HfScP2 (R-3m, rhombohedral) | PBEsol | second-order elastic constant C13 89.99 GPa | second-order elastic constant C33 199.0 GPa | second-order elastic constant C44 108.5 GPa | polarization-averaged intraband plasma energy 5.522 eV | ab-plane unscreened plasma frequency 5.635 eV | free-carrier plasma energy in the c direction 5.290 eV
InBa2O3Br (P4/nmm, tetragonal), +2% biaxial strain in the (001) plane | r²SCAN+D3(BJ) | lowest zone-center optical phonon frequency (negative if imaginary) 38.69 1/cm | ⟨ε∞⟩ 4.029 | polarization-averaged long-wavelength refractive index 2.007
Al3ZnRu2 (Cmmm, orthorhombic) | r2SCAN | heat of formation -0.58 eV atom⁻¹
KO (P42/mnm) | mTASK | R(589 nm) 2.605 % | RI at 589 nm 1.385 | extinction coefficient k at 589 nm 0.000 | RI at 193 nm 1.456 | extinction coefficient k at 193 nm 0.000
Cd3ZnSe2Te2 (Amm2, orthorhombic) | r2SCAN | heat of formation -0.64 eV atom⁻¹
Pb4GeCSn2 (R3m, rhombohedral) | PBEsol | K0 37 GPa
GeS2 (P3121, trigonal) | HSE06 | lowest zone-center optical phonon frequency (negative if imaginary) 52.26 1/cm
La3SbBiAs (C2/c), at 1 GPa | r2SCAN | unit-cell parameter a 7.911 Å | lattice constant b 13.66 Å | unit-cell parameter c 7.860 Å | crystallographic density Dx 6.815 g cm⁻³ | average nearest-neighbor distance ⟨dNN⟩ 3.162 Å | shortest Bi–neighbor distance in the first coordination shell 3.235 Å
GaSH (P-6m2, hexagonal) | LDA | near-Fermi-level density of states (DOS, window half-width ≈ 0.2 eV) 0.323 states/eV per atom | ⟨vF⟩ 6.908 10⁵ m/s
double perovskite TaLa2NaO6, +1.5% shear strain between [010] and [100] | CHGNet 0.3.0 (machine-learned potential) | strain energy 0.375 meV atom⁻¹ | shearing stress 0.558 GPa
thortveitite (Sc2Si2O7) (C2/m), +3% biaxial strain in the (100) plane | r2SCAN | maximum distance from O to its first-shell neighbors 1.650 Å | lattice strain perpendicular to the (100) planes -2.419 %
Mg2BeS3 (Cc) | PBEsol+D3(BJ) | average volume per atom 18.8 Å3/atom